Simulation summary

W2MoO9 (space group P-3m1), +2.4% biaxial strain in the (0001) plane; DFT-PBE; perpendicular strain ε⊥ along the (0001) normal -2.738 %
trigonal Hg2STe (space group #156), (0001) biaxial strain, ε = -0.5%; DFT-PBEsol; perpendicular strain ε⊥ along the (0001) normal 0.412 %
rhombohedral BiSbSTe2 (space group #160), (0001) biaxial strain, ε = -2.4%; PBE+D3(BJ); perpendicular strain ε⊥ along the (0001) normal 2.591 %
rhombohedral Ti5V2C2N5 (space group #160), (0001) biaxial strain, ε = +3%; DFT-PBE; perpendicular strain ε⊥ along the (0001) normal -1.917 %
hexagonal LaCl3, (0001) biaxial strain, ε = -0.8%; DFT-PBE; perpendicular strain ε⊥ along the (0001) normal 0.706 %
rhombohedral ScInGa2O6 (space group #146), (0001) biaxial strain, ε = +1%; DFT-PBE; perpendicular strain ε⊥ along the (0001) normal -0.810 %
NiAs-type MnSe, (0001) biaxial strain, ε = +2%; DFT-PBE; perpendicular strain ε⊥ along the (0001) normal -1.408 %
trigonal Ge3N4 (space group #159), (0001) biaxial strain, ε = -1.6%; DFT-PBE; perpendicular strain ε⊥ along the (0001) normal 1.020 %
trigonal Ti4Al2CN (space group #164), (0001) biaxial strain, ε = +0.75%; DFT-PBE; perpendicular strain ε⊥ along the (0001) normal -0.472 %
trigonal Mo2SeTe3 (space group #156), (0001) biaxial strain, ε = +0.75%; PBE+D3(BJ); perpendicular strain ε⊥ along the (0001) normal -0.336 %
rhombohedral Sn3Ge6Si (space group #160), (0001) biaxial strain, ε = +1%; DFT-PBEsol; perpendicular strain ε⊥ along the (0001) normal -0.450 %
trigonal Zr3STe5 (space group #156), (0001) biaxial strain, ε = -2%; PBE+D3(BJ); perpendicular strain ε⊥ along the (0001) normal 1.228 %
rhombohedral In4PAsSb2 (space group #160), (0001) biaxial strain, ε = +2%; DFT-PBEsol; perpendicular strain ε⊥ along the (0001) normal -1.206 %
Co2Cu3Al2 (space group R3m), -0.5% biaxial strain in the (0001) plane; DFT-PBEsol; perpendicular strain ε⊥ along the (0001) normal 0.291 %
MoSSe (space group P-6m2), +1.2% biaxial strain in the (0001) plane; PBE+D3(BJ); perpendicular strain ε⊥ along the (0001) normal -0.437 %
rhombohedral CuGaO2 (space group #160), (0001) biaxial strain, ε = +3%; DFT-PBEsol; perpendicular strain ε⊥ along the (0001) normal -3.201 %
trigonal Se (space group #152), (0001) biaxial strain, ε = +3%; PBE+D3(BJ); perpendicular strain ε⊥ along the (0001) normal -1.525 %
trigonal Ga4TeSe3 (space group #156), (0001) biaxial strain, ε = -0.5%; PBE+D3(BJ); perpendicular strain ε⊥ along the (0001) normal 0.332 %
rhombohedral YGa3O6 (space group #146), (0001) biaxial strain, ε = -1%; DFT-PBE; perpendicular strain ε⊥ along the (0001) normal 0.809 %
trigonal CdHgZn2S4 (space group #156), (0001) biaxial strain, ε = -1.2%; DFT-PBEsol; perpendicular strain ε⊥ along the (0001) normal 0.895 %
hexagonal Ta5MoN6 (space group #187), (0001) biaxial strain, ε = -1.2%; DFT-r2SCAN; perpendicular strain ε⊥ along the (0001) normal 0.525 %
Bi2Te3 (space group R-3m), -1.2% biaxial strain in the (0001) plane; PBE+D3(BJ); perpendicular strain ε⊥ along the (0001) normal 1.272 %
trigonal ZrSnSSe3 (space group #156), (0001) biaxial strain, ε = +2.4%; r²SCAN+D3(BJ); perpendicular strain ε⊥ along the (0001) normal -1.483 %
InGa3Se3S (space group P3m1), -2% biaxial strain in the (0001) plane; PBE+D3(BJ); perpendicular strain ε⊥ along the (0001) normal 1.261 %